CH3N(CH3)CH2C(CH3)O adsorbed on Ni/Si-terminated NiSi(111) precovered with 10.4 O per nm², 1.16 nm² cell; rev-vdW-DF2 (remark: the surface itself rearranges; the layer rearranges into a lower form than its reference; the layer has a lower arrangement that the search missed; the search may have missed a lower arrangement of the layer; may include a further rebuilding of the surface); shortest C–Si bond length between adsorbate and surface: 1.95 Å; shortest O–Si bond length between adsorbate and surface: 1.65 Å; shortest N–Si bond length between adsorbate and surface: 2.02 Å; C-C bond length of the adsorbed species: 1.53 Å; d(C–O) in the adsorbate: 1.42 Å; maximum C-N bond length within the adsorbate: 1.52 Å
CCHCHC adsorbed on Si-terminated NbSi2(10-12); rev-vdW-DF2; shortest C–Si bond length between adsorbate and surface: 1.81 Å; shortest C–Nb bond length between adsorbate and surface: 2.40 Å; length of the longest C-C bond within the adsorbed species: 1.44 Å; maximum C-H bond length within the adsorbate: 1.10 Å
CH3CH(CH3)NCH2 adsorbed on the Si-terminated CoSi2(111) surface; rev-vdW-DF2; shortest C–Si bond length between adsorbate and surface: 1.98 Å; shortest N–Si bond length between adsorbate and surface: 1.86 Å; shortest N–Co bond length between adsorbate and surface: 2.04 Å; maximum C-N bond length within the adsorbate: 1.50 Å; C-C bond length of the adsorbed species: 1.53 Å
CH2CHCHC/TiSi2(021) adsorption system (C49 phase, Si outermost layer, axes ordered a < c < b); rev-vdW-DF2; shortest C–Si bond length between adsorbate and surface: 1.85 Å; shortest C–Ti bond length between adsorbate and surface: 2.17 Å; length of the longest C-C bond within the adsorbed species: 1.54 Å; d(C–H) in the adsorbate: 1.10 Å
CH2CHCHC(ads) on the mixed Mo–Si termination of tetragonal MoSi2(110); rev-vdW-DF2; shortest C–Si bond length between adsorbate and surface: 1.85 Å; shortest C–Mo bond length between adsorbate and surface: 2.35 Å; length of the longest C-C bond within the adsorbed species: 1.50 Å; maximum C-H bond length within the adsorbate: 1.10 Å
surface ring cyclo[C(CH2CH3)CH2CH2CH2CH] on Si-terminated IrSi(011) (in the setting with b < a < c); rev-vdW-DF2; shortest C–Si bond length between adsorbate and surface: 1.94 Å; length of the longest C-C bond within the adsorbed species: 1.59 Å
CHCHCCHCH adsorbed on the Si-terminated NiSi2(111) surface; rev-vdW-DF2; shortest C–Si bond length between adsorbate and surface: 1.86 Å; shortest C–Ni bond length between adsorbate and surface: 2.10 Å; maximum C-H bond length within the adsorbate: 1.10 Å; length of the longest C-C bond within the adsorbed species: 1.49 Å
cyclo[C(CH)CHCHCHCH] adsorbed on Ni-terminated δ-Ni2Si(100) (axes b < a < c); rev-vdW-DF2; shortest C–Si bond length between adsorbate and surface: 1.88 Å; shortest C–Ni bond length between adsorbate and surface: 2.01 Å; length of the longest C-C bond within the adsorbed species: 1.49 Å
CH2CHCH2 adsorbed on Co/Si-terminated CoSi(100) precovered with 15.4 Si per nm², 1.17 nm² cell; rev-vdW-DF2 (remark: the surface itself rearranges; the layer rearranges into a higher form than its reference, and a lower one may exist); shortest C–Si bond length between adsorbate and surface: 1.91 Å; maximum C-H bond length within the adsorbate: 1.11 Å; length of the longest C-C bond within the adsorbed species: 1.55 Å
CH3CHCHC* on Si-terminated t-WSi2(112); rev-vdW-DF2; shortest C–Si bond length between adsorbate and surface: 1.86 Å; shortest C–W bond length between adsorbate and surface: 2.29 Å; length of the longest C-C bond within the adsorbed species: 1.52 Å; d(C–H) in the adsorbate: 1.10 Å